DFT results

crystal & symmetry & case & functional & remark & result \\
\hline
Σ3 (112)[11̄0] symmetric tilt CSL boundary in CsCl-type NiAl with Ni substituted by Ag & - & Ni-site substitution at the loosest site, GB area per solute 0.80 nm² & DFT-r2SCAN & not checked against measurements & ΔE_seg from a substitutional site in bulk NiAl (negative = attractive) -0.30 eV \\
4H-silicon carbide & - & Ba_Si, 1×10²⁰ cm⁻³ defects of charge -2 on quasi-cubic Si sites of the 4H lattice, ignoring scattering by free carriers & HSE06 (partly with r2SCAN force constants) + T-matrix and Boltzmann transport & the same calculation in r2SCAN missed its lab check on dopants that give free carriers; the defect's scattering is probably a little low; from a small supercell, whose images affect the defect strongly & in-plane (⊥ c) lattice thermal conductivity at room temperature 133 W/(m K); κ_L ∥ c at room temperature 119 W/(m K) \\
otherwise clean Si₀.₅Ge₀.₅(001)-(2×1) strained to the Si lattice constant (−2.0%) & - & reaction SiHCl2* → SiCl2* + H* (decomposition of an adsorbed fragment; the group's H moves to a surface Si atom that is three or more bonds from its site, and its Si atom bonds to a surface Ge atom that is two bonds from its site) at the two atoms of one dimer (Si-SiHCl2 and Si-H), 2.36 nm² slab cell & r2SCAN+rVV10 & one random arrangement of the alloy; the reference surface relaxed to a lower form & formed H-Si bond length in the final state (FS) 1.49 angstrom; formed Si-Ge bond length in the final state (FS) 2.47 angstrom \\
amorphous SiO₂ film surface with an areal OH density of 4.1/nm² & - & reaction Ru(tmm)(CO)3 → Ru(tmm)(CO)2* + CO (Ru(tmm)(CO)3 = tricarbonyl(trimethylenemethane)ruthenium) at a full inhibitor layer of HCOOH (bound by HCOOH + OH* → CHO2* + H2O; 4.1 per nm²), cell footprint 1.45 nm², gas pressure set to 10 Pa & transition-state theory on optB88-vdW//r2SCAN+rVV10 & not checked against measurements; one patch of a glass that a learned potential made; the separated products may be too high; the slab has a lower form; with estimated vibrations & E_a,des of the gaseous product at 250 °C (Arrhenius) 0.29 eV; lg(k_des/s⁻¹) for gaseous product desorption, T = 250 °C 12.4 \\
cyclo[CH₂CH₂CH₂CH₂CH₂]* → cyclo[CH₂CH₂CH₂CH₂CH]* + H* on Co(0001) & - & - & harmonic transition-state theory on r2SCAN+rVV10//rev-vdW-DF2 & the same calculation in rev-vdW-DF2 missed its lab check on barriers & base-10 logarithm of the forward reaction rate constant in s⁻¹ at 200 °C 3.8; base-10 logarithm of the forward reaction rate constant in s⁻¹ at 300 °C 5.2; base-10 logarithm of the forward reaction rate constant in s⁻¹ at 400 °C 6.3; log10(k_rev/s⁻¹) at 300 °C, per site at unit coverages 4.3; log10 γ at 300 °C, γ = reaction probability per gas-surface collision -5.3 \\
BPt₂ & P6₃/mmc, no. 194 & - & r2SCAN+rVV10//rev-vdW-DF2 & not checked against measurements & harmonic ΔG of formation at 200 °C -0.219 eV atom⁻¹; harmonic ΔG of formation at 300 °C -0.225 eV atom⁻¹; harmonic ΔG of formation at 400 °C -0.230 eV atom⁻¹ \\
reaction of [WO₂(OH)₂(H₂O)₂] with H⁺ and Cl⁻ in water to give [WO₂Cl(OH)(H₂O)₂] and H₂O & - & - & ωB97M-V/SMD//B3LYP-D4 with no outer waters and a literature proton hydration energy & not checked against measurements, and ωB97M-V/SMD's mean absolute error on binding constants is 8.1 log units & log10(K_eq) at T = 25 °C 3.0; standard free energy of reaction (ΔG°_r, 25 °C) -17.0 kJ mol⁻¹ \\
OsPTi & P6̄2m, no. 189 & r2SCAN-optimized geometry & r2SCAN + Boltzmann transport with a constant relaxation time & this method missed its lab check on Hall coefficients for a constant mean free path; a component's sign depends on the scattering that is assumed; so anisotropic that a polycrystal's value can lie far from the mean & 295 K ordinary Hall coeff. (low field, B along a, − for electrons, + for holes) -1.11 ×10⁻¹⁰ m³/C; weak-field ordinary Hall constant at 295 K for a c-axis field (positive if hole-like) 8.12 ×10⁻¹⁰ m³/C; direction-averaged ordinary low-field Hall coefficient R_H at 295 K (negative for electrons) 1.96 ×10⁻¹⁰ m³/C \\
diamond-cubic Ge & Fd-3m & N on Ge's site, at the measured lattice, charge 0, spin 1/2, about C3v symmetry, nucleus: Ge with 1 N at 2.12 Å and 3 Ge at 2.49 to 2.50 Å, with the most spin, mean of 3 alike & DD-PBE0 on HSE06 geometries & probably depends on the cell's size; sensitive to the k-mesh & atomic spin population (Voronoi partitioning) 0.076 electrons \\
interstitial H near the interface of Al2O3 on Al0.25Ga0.75N(0001) & - & 2.4 Å into the amorphous Al2O3 from interface 1, the Ga face, (0001), of Al0.25Ga0.75N against Al2O3, bonded to 1 O at charge +1, bonded to 3 Al at charge -1 & DFT-HSE06 & one site in one model; its depth differs with its charge & net magnetic moment (spin only) in charge state +1 0.00 μB; shortest interatomic distance from the H atom to a bonded neighbour, O, charge state +1 0.973 angstrom; q_IAO(H), charge state +1 0.39 e \\
surface step WO(OH)* + H* ⟶ WO* + H₂O* on tetragonal WSi₂(112) terminated by Si & - & - & harmonic transition-state theory on rev-vdW-DF2 & this method missed its lab check on barriers; the saddle is only one stage's, and another may be higher; DFT didn't follow the whole path & log10 k_fwd (s⁻¹ per site, unit coverages) at 200 °C -6.0; log10 k_fwd (s⁻¹ per site, unit coverages) at 300 °C -2.8; log10 k_fwd (s⁻¹ per site, unit coverages) at 400 °C -0.6; log10(k_rev/s⁻¹) at 300 °C, per site at unit coverages 8.3 \\
amorphous HfO2 with 6.7 OH per nm², carrying the product of O-H* + MoO2Cl2 → O-MoO2Cl* + HCl & - & reaction MoO2Cl* + H2 → MoHOCl(OH)*, 1.19 nm² cell, gas at 10 Pa & transition-state theory on ωB97M-V//r2SCAN+rVV10 & not checked against measurements; a lower path may exist; one patch of a glass that a learned potential made; with estimated vibrations & log10(k/s⁻¹) from the adsorbed state at 250 °C -4.3 \\
a free-standing (011) film of 3 cation layers cut from monoclinic (P21/c) ZrO2 & - & bare & LDA on r2SCAN+rVV10 geometries & not checked against measurements & surface energy γ (mean of both faces) 1.83 J/m^2; energy difference E − E_m (m: bulk monoclinic P21/c phase) 1447.5 meV per cation; abs. face-to-face vacuum-level offset 0.60 eV \\
the gas-phase ion-pair formation e⁻ + Fe(C4H6) → Fe⁻ + 1,3-C4H6⁺ + e⁻ & - & ligand: butadiene & r2SCAN-D4//ωB97X-D3(BJ) & not checked against measurements & thermochemical onset at 0 K 9.74 eV \\
amorphous InGaZnO₄ quenched at 270 K/ps & - & Ga atom (bonded to 5 O; 3.94 Å from the defect) at an O vacancy (charge +2; the missing O was bonded to 1 Ga and 2 Zn; nearest metals Ga at 2.0 Å, Ga at 3.0 Å, Zn at 3.0 Å, Zn at 3.0 Å and Ga at 3.1 Å) & LAK on r2SCAN geometries & such values missed their lab check; a learned potential made the glass; includes a lasting rearrangement of the glass & gallium-71 quadrupolar coupling C_Q -18.9 MHz \\
surface reaction RhH(PF₃)₄(ads) + H(ads) → Rh(PF₃)₄(ads) + H₂(ads) on Al/Rh-terminated RhAl(110) & - & - & harmonic transition-state theory on r2SCAN+rVV10//rev-vdW-DF2 & the same calculation in rev-vdW-DF2 missed its lab check on barriers; the barrier may be too low, as DFT didn't follow the whole path & log10 k_fwd (s⁻¹ per site, unit coverages) at 200 °C 5.2; log10 k_fwd (s⁻¹ per site, unit coverages) at 300 °C 6.7; log10 k_fwd (s⁻¹ per site, unit coverages) at 400 °C 7.7; log10(k_rev/s⁻¹) at 300 °C, per site at unit coverages -3.8 \\
180°-twisted HfSe₂ bilayer shifted halfway from AbC AcB to AbC BaC stacking & - & bottom-up stacking notation, uppercase anions, clamped-ion calculation in an external out-of-plane field D/ε0 (up is positive) & r2SCAN+rVV10 & not checked against measurements & energy relative to AbC AcB stacking in an applied field of 2 V/nm 13.68 meV per unit cell \\
iridium & Fm3̄m, no. 225 & self-supporting film (orientation (111), thickness 2.22 nm), 10 monolayers & PBEsol on rescaled r2SCAN geometries & - & N(E_F) 1.09 states/(eV atom) \\
gas-phase dissociative ionization e⁻ + CoMe → Co + CH3⁺ + 2 e⁻ & - & - & CCSD(T)//ωB97X-D3(BJ) & not checked against measurements; spin-contaminated & thermochemical onset at 0 K 12.36 eV \\
iron & Im3̄m, no. 229 & N bound to a monovacancy, spin-polarized, FM order & PBEsol on rescaled RPBE geometries & not checked against measurements & common logarithm of the vacancy content per matrix atom that puts half of the N in N–vacancy complexes at 100 °C -16.4; common logarithm of the vacancy content per matrix atom that puts half of the N in N–vacancy complexes at 400 °C -9.2; common logarithm of the vacancy content per matrix atom that puts half of the N in N–vacancy complexes at 800 °C -5.8 \\
hydroxylated (0001) surface of α-Al₂O₃ at a bridging OH coverage of 15.3 nm⁻² & - & band of the bend of OH bonded to two Al (the 4th highest in wavenumber of 4 such; one mode per cell) at the reacting site after the step O-H* + MoOCl4 → O-MoOCl3* + HCl, lateral cell size 1.4 nm² & r2SCAN+rVV10 & such values missed their lab check in r2SCAN+rVV10; the product may have lower forms; less sure, as it couples to atoms that were held & harmonic vibrational frequency 765 cm^-1 \\
gas-phase reaction Ti(NEtMe)(OMe)3 → Ti(OMe)3 + NEtMe & - & - & a collision-limit estimate on r2SCAN-D4//PBE0-D3(BJ) & not checked against measurements & upper limit of log10 k∞ (k∞ in s⁻¹) at 200 °C -10.8; upper limit of log10 k∞ (k∞ in s⁻¹) at 300 °C -5.2; upper limit of log10 k∞ (k∞ in s⁻¹) at 400 °C -1.2 \\
amorphous Al2O3 between Mo(110) electrodes with 6.2 more O per nm² & - & Al atom (bonded to 6 O at 1.87 to 2.09 Å; bonded to the added O; 3.3 Å into the amorphous Al2O3 from the electrode's outer plane) at interstitial O (3.5 Å into the amorphous Al2O3 from the electrode's outer plane) in a stack & r2SCAN ΔSCF & atoms' shifts narrowly missed their lab check; one small model of the interface; the stack has a lower, rebuilt form; includes a wider rearrangement of the stack; the shift's zero is unsure by a few tenths of an eV; the frozen core made Al's shifts 12% off in test molecules & Al 2p binding energy shift with respect to the average in defect-free amorphous Al₂O₃ at 3–5.5 Å from the metal -0.21 eV \\
gas-phase dissociative electron attachment e⁻ + SiCl2(NEtMe) → SiCl(NEtMe) + Cl⁻ & - & - & CCSD(T)//ωB97X-D3(BJ) & not checked against measurements & thermochemical onset at 0 K -0.91 eV \\
Ba atom inserted into amorphous Si₃N₄ & - & E_F = (E_VBM + E_CBM)/2 & r2SCAN+rVV10 on r2SCAN geometries & not checked against measurements; a learned potential made the glass; no lower charge was tried; the guest binds to a flaw of the glass in some cells & energetically favoured charge state 0.00 e \\
polar orthorhombic (Pca21) Hf0.5Zr0.5O2 with Mg on 3.12% of the cation sites and compensating vacancies on 1.56% of the O sites & - & clamped to the polar phase's (111) plane at -1% biaxial strain, in its own lowest orientation, one quasi-random Zr16Hf15MgO63 cell & r2SCAN+rVV10 & - & effective coordination number of Mg 5.5; average length of bonds to Mg 2.094 angstrom; effective coordination number of Hf 6.7; average length of bonds to Hf 2.122 angstrom; effective coordination number of Zr 6.7; average length of bonds to Zr 2.137 angstrom \\
Cu adatom on a pseudomorphic monolayer of Pd on Cu(111) & - & - & DFT-PBEsol & the same calculation in r2SCAN+rVV10 missed its lab check on metal adatoms; the adatom is metastable, as it's lower once it enters or rearranges the surface; the adatom is partly embedded, or the surface buckles under it; the added element's arrangement is assumed & ΔE_ads from the free atom (negative = exothermic) -2.986 eV \\
loss of one H atom from adsorbed CH₃C(CH₂)(O)C(CH)CH₂ to the Ru(101̄1) surface, leaving CH₃C(CH)(O)C(CH)CH₂* and H* & - & - & r2SCAN+rVV10//rev-vdW-DF2 & not checked against measurements & reaction energy at infinite separation of the adsorbed species -0.04 eV \\
AlN(101̄0) with 1 ML NH₂ atop surface Al and 1 ML H atop surface N (one per site) & - & band of the wag of NH2 bonded to Al (one mode per cell) at the reacting site after the step N-H* + Hf(NMe2)4 → N-Hf(NMe2)3* + HNMe2, lateral cell size 0.9 nm² & rev-vdW-DF2 & not checked against measurements; the product may have lower forms; less sure, as it couples to atoms that were held & per-cell infrared absorption intensity for light polarized normal to the surface 1.0 km/mol \\
amorphous In-Ga-Zn oxide (In:Ga:Zn = 4:1:1) & - & O atom (bonded to 2 In and 1 Ga; to 2 In, 1 Ga and 1 Zn without the defect; 2.49 Å from the defect) at an O vacancy (charge +2; the missing O was bonded to 3 In and 1 Ga; nearest metals Ga at 1.6 Å, In at 2.1 Å, In at 2.5 Å, In at 2.8 Å and In at 3.3 Å) & HSE06 on r2SCAN geometries & such values missed their lab check; a learned potential made the glass & ¹⁷O NMR quadrupolar coupling parameter C_Q 6.02 MHz \\
reaction Mo((CH3)3CN)2(N(CH3)2)2* → Mo((CH3)3CN)2(CH3NCH2)(N(CH3)2)* + H* on Mo(110) precovered with 4.6 O per nm² & - & simulation cell of 1.75 nm² in the surface plane & RPBE//rev-vdW-DF2 & - & saddle-point energy with respect to the gaseous reactant 0.90 eV; difference in gas-referenced transition-state energy between the covered and clean surfaces (covered − clean) 0.85 eV \\
porous organosilicate glass (SiCOH) with two methyl groups to three Si (modelled as Si27C18O45H54) & - & reaction Si-CH3 + NH3 → Si-NH2 + CH4 of one molecule with one Si-CH3 bond, at one 1.84 Å bond picked for a low transition state and for a low product, with the attacked Si bonded to 3 O and 1 C, and the leaving C to 3 H and 1 Si at angles of 111°, 111° and 111° to the bond & PBE0-D3(BJ) on r2SCAN+rVV10 geometries & not checked against measurements; the glass is a bond-switching model & energy of the unreacted molecule adjacent to the bond vs. the isolated molecule and guest-free glass -0.38 eV \\